Calculated properties

WC run on GeSnSe₄, atomically thin sheet finished: VBM depth below vacuum = 5.91 eV
DFT-LDA run on SnSSe, atomically thin sheet (remark: doubtful) finished: VBM depth below vacuum = 6.15 eV
DFT (PBEsol) run on SnBrI, atomically thin sheet (remark: doubtful) finished: VBM depth below vacuum = 6.25 eV
DFT (PBEsol) run on indium(II) telluride, atomically thin sheet finished: VBM depth below vacuum = 5.49 eV
HSE06 hybrid DFT run on MoSeTe, atomically thin sheet (remark: doubtful: the step to a band edge, which was taken from another method's bands, may not hold here) finished: VBM depth below vacuum = 4.32 eV
RPBE run on WMoTe4, sheet, +0.5% biaxial strain in its plane finished: VBM depth below vacuum = 4.70 eV
HSE06 hybrid DFT run on gallium monoselenide, atomically thin sheet finished: VBM depth below vacuum = 6.01 eV
HSEsol run on Cu2WS2Se2, sheet, +1.6% biaxial strain in its plane (remark: doubtful: the step to a band edge, which was taken from another method's bands, may not hold here) finished: VBM depth below vacuum = 6.36 eV
MS2 run on BiSbTe₃, atomically thin sheet finished: VBM depth below vacuum = 5.34 eV
HSEsol run on Sn₂Ge₂SSe₃, atomically thin sheet, +0.5% biaxial strain in its plane (remark: doubtful) finished: VBM depth below vacuum = 4.56 eV
PW91 run on MoTe2, sheet finished: VBM depth below vacuum = 4.95 eV
DFT (PBEsol) run on W₃S₄Se₂, atomically thin sheet, +1.2% biaxial strain in its plane (remark: doubtful) finished: VBM depth below vacuum = 5.32 eV
PBE+D3 run on GeSn₃O₄, atomically thin sheet (remark: doubtful) finished: VBM depth below vacuum = 4.91 eV
DFT-LDA run on ScSbSeTe₂, atomically thin sheet (remark: doubtful) finished: VBM depth below vacuum = 6.03 eV
HSE06@PBE run on GaAsP₂, atomically thin sheet, +1.5% uniaxial strain along a shortest lattice vector (remark: doubtful) finished: VBM depth below vacuum = 6.15 eV
r2SCAN meta-GGA run on Hf₂Ti₂S₄TeSe₃, atomically thin sheet, +1.5% uniaxial strain along a shortest lattice vector, other dimensions held (remark: doubtful) finished: VBM depth below vacuum = 5.72 eV